First-principles data

Y13Rh4Sb9Te4 [P-1] was studied in DFT (r2SCAN), where its magnetic moment equals 0.00 Bohr magnetons per atom. CeCd$_3$As$_3$ [#194] was studied in DFT (r2SCAN), where its ΔE$_f$ equals -0.65 eV atom⁻¹.